[PBE0] monoclinic HfO2 [P21/c], Al on Hf's site next to Sc on Hf's site (remark: the host may rearrange around Al_Hf–Sc_Hf(0)): binding energy Eb for Al_Hf⁰ + Sc_Hf⁰ ⇌ (Al_Hf-Sc_Hf)⁰ (positive if bound) = 1.63 eV
[hybrid DFT (HSE06)] SrMnF6 [R-3], (0001) surface, ending in half a plane of Sr over 3 F, from the bulk band edges: VBM depth below vacuum = 10.20 eV
[DFT (r2SCAN)] ZnSbAsO6 [P-31c], (0001) slab, a half-occupied layer of Zn termination above 3 O: occupied surface-state level above the bulk VBM = 0.12 eV, direction-averaged surface stress (tensile positive) = -2.7 N/m
[hybrid DFT (HSE06)] antifluorite lithium selenide, (331) slab, Li termination above Se, from the bulk band edges: VBM depth below vacuum = 5.60 eV